Computed values

| Compound | Space group | Case | Theory | Mean electron mass [m_e] |
|---|---|---|---|---|
| ZnNaCO3F | P-6m2 | at 4 GPa | r2SCAN | 0.45 |